We ran r2SCAN on orthorhombic calcium bismuth tantalate and found that its net spin moment is 0.00 Bohr magnetons per atom.